We ran rev-vdW-DF2 on NiCp(NO) adsorbed on Ni/Si-terminated NiSi(111) precovered with 2.6 N(CH3)2 per nm² (in-plane cell area 1.16 nm²) (remark: the layer rearranges into a higher form than its reference, and a lower one may exist; an adsorbed state may be short-lived) and found that its shortest bond from adsorbate Ni to surface Si is 2.28 Å, its shortest bond from adsorbate N to surface Si is 1.78 Å, its shortest bond from adsorbate N to surface Ni is 2.16 Å, its shortest bond from adsorbate O to surface Si is 1.71 Å, its longest Ni-C bond length within the adsorbate is 2.25 Å and its longest C-C bond length within the adsorbate is 1.44 Å.